Formula; Symmetry; Case; Theory; Result
(11-20) ordered Sn0.2Ge0.8S0.8Te0.2 surface; R3m, #160; 3.9 Å thick film; HSE06; calculated smallest direct gap 1.689 eV
Ti-V-Mo compound TiVMo6; P4/mmm, #123; W(V), 1 out of 4; r2SCAN; substitution energy 0.16 eV